DFT results

At the PBEsol level, the (101) facet of tetragonal Sc4Rh5In in P4/mmm, tetragonal (slab thickness = 12.6 Å) shows a computed electronic band gap of 0.00 eV.
According to HSE06, a (001) surface slab of Ta2Rh2In (≈8-Å-thick layer with the outermost Ta substituted by V, indices in the ordered crystal's lattice basis) has a net magnetic moment μ of 1.00 μ_B/atom.